{"compound": "Cd2Zn3S3Te2", "space_group": "R3m", "system": "(11-20) surface, 4.1 Å film", "method": "GGA-PBEsol", "surface energy per unit area [J m⁻²]": 0.20}
{"compound": "ZnCoAsBr(11-20) surface", "space_group": "R3m, rhombohedral", "system": "slab thickness = 7.0 Å", "method": "GGA-PBEsol", "surface energy per unit area [J m⁻²]": 0.19}
{"compound": "PdCoGe2(001) surface", "space_group": "P2_1, monoclinic", "system": "slab thickness = 14.6 Å", "method": "LDA", "remark": "doubtful: it includes the strain energy of another functional's geometry", "surface energy per unit area [J m⁻²]": 1.10}
{"compound": "NiPt", "space_group": "P-6m2", "system": "(11-20) surface, 5.4 Å film", "method": "vdW-DF-cx", "remark": "doubtful: it includes the strain energy of another functional's geometry", "surface energy per unit area [J m⁻²]": 2.62}
{"compound": "TiSiN2O(010) surface", "space_group": "Cc, monoclinic", "system": "slab thickness = 8.7 Å", "method": "r²SCAN", "remark": "doubtful: it includes the strain energy of another functional's geometry", "surface energy per unit area [J m⁻²]": 1.66}
{"compound": "WGeSi(110) surface", "space_group": "Cmcm, orthorhombic", "system": "slab thickness = 12.1 Å", "method": "GGA-PBE", "surface energy per unit area [J m⁻²]": 1.80}
{"compound": "ZnSiBi2(11-20) surface", "space_group": "R3m, rhombohedral", "system": "slab thickness = 9.0 Å", "method": "PBE+D4", "remark": "doubtful: it includes the strain energy of another functional's geometry", "surface energy per unit area [J m⁻²]": 0.46}
{"compound": "NiFe4(010) surface", "space_group": "Fmmm, orthorhombic", "system": "slab thickness = 8.0 Å", "method": "GGA-PBE", "surface energy per unit area [J m⁻²]": 2.25}
{"compound": "RuNiAl6", "space_group": "P-6m2", "system": "(11-20) surface, 10.4 Å film", "method": "LDA", "surface energy per unit area [J m⁻²]": 1.38}
{"compound": "wurtzite MgTe", "space_group": "P63mc", "system": "(10-10) surface, 12.0 Å film", "method": "PET-MAD-S 1.6 (machine-learned potential)", "surface energy per unit area [J m⁻²]": 0.34}
{"compound": "SnGeSeTe", "space_group": "P4mm", "system": "(110) surface, 11.8 Å film", "method": "GGA-PBE", "remark": "doubtful: it includes the strain energy of another functional's geometry", "surface energy per unit area [J m⁻²]": 0.13}
{"compound": "MgSiSb2(010) surface", "space_group": "Pna2_1, orthorhombic", "system": "slab thickness = 4.5 Å", "method": "PBE+D3(BJ)", "surface energy per unit area [J m⁻²]": 0.57}
{"compound": "Al2NiTa(100) surface", "space_group": "I-4m2, tetragonal", "system": "slab thickness = 7.5 Å", "method": "LDA", "surface energy per unit area [J m⁻²]": 2.09}
{"compound": "Ge5SiC2", "space_group": "P3m1", "system": "(11-20) surface, 9.0 Å film", "method": "PET-OMAD-S (machine-learned potential)", "surface energy per unit area [J m⁻²]": 0.70}
{"compound": "FeNi(110) surface", "space_group": "P4mm, tetragonal", "system": "slab thickness = 7.1 Å", "method": "GGA-PBE", "surface energy per unit area [J m⁻²]": 2.31}
{"compound": "B2 RuSc(110) surface", "system": "slab thickness = 9.0 Å", "method": "GGA-PBEsol", "surface energy per unit area [J m⁻²]": 2.07}
{"compound": "BiPdHf(110) surface", "space_group": "I4mm, tetragonal", "system": "slab thickness = 11.9 Å", "method": "r2SCAN+SOC", "remark": "doubtful: it includes the strain energy of another functional's geometry", "surface energy per unit area [J m⁻²]": 1.01}
{"compound": "ordered Hf0.5Zr0.5N(100) surface", "space_group": "Pmmn, orthorhombic", "system": "slab thickness = 6.3 Å", "method": "GGA-PBE", "remark": "doubtful: it includes the strain energy of another functional's geometry", "surface energy per unit area [J m⁻²]": 2.51}
{"compound": "ordered GaP0.2As0.8(11-20) surface", "space_group": "R3m, rhombohedral", "system": "slab thickness = 6.0 Å", "method": "GGA-PBEsol", "surface energy per unit area [J m⁻²]": 0.75}
{"compound": "Al2LaCeSi2(010) surface", "space_group": "Imm2, orthorhombic", "system": "slab thickness = 4.3 Å", "method": "PET-OMat-S (machine-learned potential)", "surface energy per unit area [J m⁻²]": 0.94}
{"compound": "InAl2P3", "space_group": "P3m1", "system": "(11-20) surface, 4.0 Å film", "method": "GGA-PBE", "surface energy per unit area [J m⁻²]": 0.59}
{"compound": "Co2YGe2(100) surface", "space_group": "I4/mmm, tetragonal", "system": "slab thickness = 7.8 Å", "method": "r²SCAN", "remark": "doubtful: it includes the strain energy of another functional's geometry", "surface energy per unit area [J m⁻²]": 1.96}
{"compound": "TaMoCN", "space_group": "P-6m2", "system": "(11-20) surface, 10.8 Å film", "method": "r²SCAN", "surface energy per unit area [J m⁻²]": 1.41}
{"compound": "fcc metallic silver(111) surface", "system": "slab thickness = 18.7 Å", "method": "rev-vdW-DF2", "remark": "doubtful: it includes the strain energy of another functional's geometry", "surface energy per unit area [J m⁻²]": 1.00, "expt.": "Ag (Fm-3m): mean surface energy = 1.14 J/m² (crystal-vapor)"}